r2SCAN+rVV10 with independent particles and HSE06's gap, at 2000 nm run on Pd3BrCl5 in P-1, gap: HSE06, wavelength: 2000, thickness: 500 finished: sub-direct-gap refractive index n(2000 nm) = 2.19, birefringence at 2000 nm (if below the direct band gap) = 0.619
r2SCAN+rVV10 with independent particles and HSE06's gap, at 2000 nm run on Pd3SeS3Cl2 in Cm, gap: HSE06, wavelength: 2000, thickness: 500 finished: sub-direct-gap refractive index n(2000 nm) = 3.18, birefringence at 2000 nm (if below the direct band gap) = 0.601